Calculations on ordered ZnGa<sub>0.5</sub>Al<sub>1.5</sub>O<sub>4</sub> [No. 166] with PBE+D3(BJ) yield a computed band gap of 3.58 eV. Calculations on a sheet of vulcanite (CuTe) [Pmmn] (1 layer) with r²SCAN+D4 yield a computed band gap of 0.00 eV.